DFT results

When an Y-for-Si substitution in 4H-SiC (P6₃mc, no. 186) (quasi-cubic Si site, spin moment 1 μB in charge state 0 and 0 μB in charge state -1) is calculated with HSE06 (remark: such values missed their lab check), the emission bandwidth at 0 K for electron capture by a center of charge 0 is 0.37 eV. We ran DD-r2SCAN on Pt on Si's site next to interstitial F in diamond cubic Si (Fd-3m) (net spin 0 μB at charge +1 and 1 μB at charge 0, in a metastable form at charge +1) (remark: such values missed their lab check) and found that its emission bandwidth at 0 K for electron capture by a center of charge +1 is 0.11 eV and its emission FWHM at 0 K for hole capture in charge state 0 is 0.11 eV.